Formula & System & Functional & Remark & Result \\
\hline
vitreous Si$_{2}$N$_{2}$O & reaction Si-O + H2S → Si-SH + H-O of one molecule with one Si-O bond, single typical site: bond length 1.61 Å, Si under attack with 1 O and 3 N neighbors, departing O with 2 Si neighbors and a bond angle of 163° & transition-state theory on r²SCAN+rVV10 & not checked against measurements; a learned potential made the glass; other bonds change too; the highest of 2 saddles; a higher saddle may lie on the way; no tunnelling or back reaction & log10 of the rate per bond in s⁻¹ (in equilibrium with the gas at 1 bar, 400 °C) -23.1; log10 of the rate per bond in s⁻¹ (in equilibrium with the gas at 1 bar, 900 °C) -11.5 \\
amorphous InGaZnO4 & reaction Ga-O + H2O → Ga-OH + H-O of one molecule with one Ga-O bond, at one 1.84 Å bond picked as typical, with the attacked Ga bonded to 4 O, and the leaving O to 2 Ga and 1 Zn at angles of 118° and 122° to the bond & transition-state theory on r²SCAN+rVV10 & not checked against measurements; a learned potential made the glass; other bonds change too; may be several orders of magnitude too high; the search is unsure in glasses with a metal; the attacked bond doesn't fully break; includes a lasting rearrangement of the glass; no tunnelling or back reaction & log10 of the rate per bond in s⁻¹ (in equilibrium with the gas at 1 bar, 25 °C) -17.3 \\
amorphous hydrogenated silicon with 10 at.% hydrogen content (simulated as H$_{12}$Si$_{108}$) & reaction Si-H + HCl → Si-Cl + H2 of one molecule with one Si-H bond, representative 1.49 Å Si–H bond, attacked Si with 2 H + 2 Si neighbours, leaving H with 1 Si & transition-state theory on r²SCAN+rVV10 & not checked against measurements; a learned potential made the glass; some cells of the glass have a lower form; may be several orders of magnitude too high; no tunnelling or back reaction & log10 of the rate per bond in s⁻¹ (in equilibrium with the gas at 1 bar, 25 °C) -21.5 \\
amorphous La2Si2O7 & reaction Si-O + HBr → Si-Br + H-O of one molecule with one Si-O bond, at one 1.66 Å bond picked for a low transition state, with the attacked Si bonded to 4 O, and the leaving O to 2 Si at an angle of 123° to the bond & transition-state theory on r²SCAN+rVV10 & not checked against measurements; a learned potential made the glass; other bonds change too; may be several orders of magnitude too high; the search is unsure in glasses with a metal; the highest of 2 saddles; rough, as the saddle's unstable mode wasn't resolved; no tunnelling or back reaction & log10 of the rate per bond in s⁻¹ (in equilibrium with the gas at 1 bar, 25 °C) -18.2 \\
amorphous CaMgSi2O6 & reaction Mg-O + NH3 → Mg-NH2 + H-O of one molecule with one Mg-O bond, at one 2.19 Å bond picked as typical, with the attacked Mg bonded to 6 O, and the leaving O to 1 Si, 2 Mg and 1 Ca at angles of 93°, 113° and 138° to the bond & transition-state theory on r²SCAN+rVV10 & not checked against measurements; a learned potential made the glass; other bonds change too; the search is unsure in glasses with a metal; no tunnelling or back reaction & log10 of the rate per bond in s⁻¹ (in equilibrium with the gas at 1 bar, 400 °C) -7.4; log10 of the rate per bond in s⁻¹ (in equilibrium with the gas at 1 bar, 900 °C) -2.2 \\
vitreous In$_{2}$O$_{3}$ & reaction In-O + NH3 → In-NH2 + H-O of one molecule with one In-O bond, for one 2.16 Å In–O linkage taken as typical, its attacked In having 6 bonds to O and its outgoing O bridging 4 In at 100°, 110° and 127° to the linkage & transition-state theory on r²SCAN+rVV10 & not checked against measurements; a learned potential made the glass; other bonds change too; the search is unsure in glasses with a metal; no tunnelling or back reaction & log10 of the rate per bond in s⁻¹ (in equilibrium with the gas at 1 bar, 400 °C) -15.4; log10 of the rate per bond in s⁻¹ (in equilibrium with the gas at 1 bar, 900 °C) -7.1 \\
vitreous MgSiO$_{3}$ & reaction Si-O + H2 → Si-H + H-O of one molecule with one Si-O bond, for one 1.56 Å Si–O bond chosen for a low-energy transition state, attacked Si bonded to 4 O, leaving O bonded to 1 Si and 1 Mg with a bond angle of 144° & transition-state theory on r²SCAN+rVV10 & not checked against measurements; a learned potential made the glass; may be several orders of magnitude too high; the search is unsure in glasses with a metal; the attacked bond doesn't fully break; no tunnelling or back reaction & log10 of the rate per bond in s⁻¹ (in equilibrium with the gas at 1 bar, 25 °C) -21.9 \\
vitreous GeSe & reaction Ge-Ge + NH3 → Ge-NH2 + H-Ge of one molecule with one Ge-Ge bond, representative site, Ge–Ge bond 2.6 Å, attacked Ge bound to 3 Se and 1 Ge, leaving Ge bound to 2 Se and 1 Ge at 94° and 103° to the bond & transition-state theory on r²SCAN+rVV10 & not checked against measurements; a learned potential made the glass; other bonds change too; may be several orders of magnitude too high; the attacked bond doesn't fully break; no tunnelling or back reaction & log10 of the rate per bond in s⁻¹ (in equilibrium with the gas at 1 bar, 25 °C) -32.2 \\